fluorinated wurtzite ZnO(0001), with 5.6 bridging F per nm², etch step *ZnF + HCl(g) → *ZnF-Cl + H (on 1 F) (HCl splitting its H-Cl bond), initial O–Zn bond lengths of 1.94, 2.01, 2.04 and 2.05 Å for one O at the site, 1.08 nm² cell; HSE06-D3(BJ)//r²SCAN+rVV10 (remark: not checked against measurements; other bonds change too; the polar slab has an unscreened field); energy of the same dissociation (from the separated reactants to its lowest product found, which may be bonded otherwise than in the equation) -1.48 eV
amorphous Al₂O₃ with 7.2 × 10¹⁴ F atoms/cm², etch step *AlF2 + HCl(g) → *AlF2-Cl + H (on 1 O) (HCl splitting its H-Cl bond), starting site geometry: one Al bound to F (1.65 Å), F (1.72 Å), O (1.79 Å) and O (1.82 Å), cell area: 1.11 nm²; r²SCAN+rVV10 (remark: not checked against measurements; one patch of a glass that a learned potential made; one site of one small amorphous model; other bonds change too; the surface is metastable, as it has a lower form); energy of the same dissociation (from the separated reactants to its lowest product found, which may be bonded otherwise than in the equation) -1.57 eV